Calculated properties

- CoGa2Se4 in I-4: r²SCAN mean Co spin magnetic moment including the spin polarization it induces 3 μB
- Nb4NiGa intermetallic in P4/mcc: r²SCAN reflectivity for light of wavelength 450 nm 52 %, reflectivity for light of wavelength 550 nm 57 %, reflectivity for light of wavelength 633 nm 61 %, reflectivity for light of wavelength 650 nm 62 %